TiV3 in P4/nmm by r²SCAN → net magnetization 0.00 μB per atom
Sc4Co2Rh in R-3m by r²SCAN → net magnetization 0.00 μB per atom
TaMn2Pd9 in P4/mmm by r²SCAN → net magnetization 0.00 μB per atom
Y2Sn in P-62m by r²SCAN → net magnetization 0.66 μB per atom
TlEuCl3 in Cmcm by r2SCAN+rVV10 → net magnetization 1.40 μB per atom
Sr2LaIrO6 in R-3 by r²SCAN → net magnetization 0.20 μB per atom
TiPt5Zn4 in P4/mmm by r²SCAN → net magnetization 0.00 μB per atom
TiNb in Pmma by r²SCAN → net magnetization 0.00 μB per atom
Ba5GaIr2O11 in Pnma by r²SCAN → net magnetization 0.00 μB per atom
Sr2CuPtO6 in R-3 by r²SCAN → net magnetization 0.30 μB per atom
YTe in P-6m2 by r2SCAN+rVV10 → net magnetization 0.42 μB per atom
molybdenum ferrite (Fe2MoO4) in C2/m by r2SCAN+U → net magnetization 0.14 μB per atom [experimental value: Fe2MoO4 (inverse spinel, Fd-3m): saturation moment per atom 0.0257 μB (0 K)]
K2MoBr6 in I4/m by r2SCAN+U+rVV10 → net magnetization 0.00 μB per atom
Li2MnI5 in Cm by r2SCAN+U+rVV10 → net magnetization 0.00 μB per atom
Sc14MgHf in P4/mmm by r²SCAN → net magnetization 0.00 μB per atom
VO2 in P4/ncc by r2SCAN+U → net magnetization 0.00 μB per atom
K4CuGe2O7 in P-1 by r²SCAN → net magnetization 0.00 μB per atom
CaMnRuO6 in P312 by r2SCAN+U → net magnetization 0.11 μB per atom
Li3GdAs2 in P-3m1 by r²SCAN → net magnetization 0.00 μB per atom
K2TlCrCl6 in P21/c by r2SCAN+U+rVV10 → net magnetization 0.00 μB per atom
Sr3CoTi2O9 in P-3m1 by r2SCAN+U → net magnetization 0.00 μB per atom
RbCuRuCl6 in C2 by r2SCAN+rVV10 → net magnetization 0.22 μB per atom
Ca5MnO6 in C2/m by r2SCAN+U → net magnetization 0.00 μB per atom
NaAuNpSe3 in Cmcm by r2SCAN+rVV10 → net magnetization 0.50 μB per atom